DFT results

With DFT-r2SCAN, we obtain for Na3AcPu2S6 (C2/m) a cell volume per atom of 25.1 Å^3/atom. With DFT-r2SCAN, we obtain for Pa2O4Te (#166) a cell volume per atom of 15.3 Å^3/atom. With DFT-r2SCAN, we obtain for Li3Bi7S12 (#12) a cell volume per atom of 23.9 Å^3/atom. Calculations on SrHf4S8 (R-3m) with DFT-r2SCAN yield a cell volume per atom of 24.8 Å^3/atom. With DFT-r2SCAN, we obtain for La6Ru2Ga (#12) a cell volume per atom of 28.2 Å^3/atom. Calculations on Ac3TaO7 (Cmcm) with DFT-r2SCAN yield a cell volume per atom of 16.3 Å^3/atom. With DFT-r2SCAN, we obtain for Li2EuHfF8 (#82) a cell volume per atom of 12.1 Å^3/atom. With DFT-r2SCAN, we obtain for Sr3Pt4Zn4 (Immm) a cell volume per atom of 21.8 Å^3/atom. With r2SCAN+rVV10, we obtain for Ca8BiAs5 (#82) a cell volume per atom of 26.1 Å^3/atom. Calculations on Mn2O3Br (#62) with r2SCAN+U yield a cell volume per atom of 13.7 Å^3/atom. With DFT-r2SCAN, we obtain for HfZr4N (C2/c) a cell volume per atom of 19.9 Å^3/atom. Calculations on Dy2Ru3Ga9 (Cmcm) with DFT-r2SCAN yield a cell volume per atom of 16.5 Å^3/atom.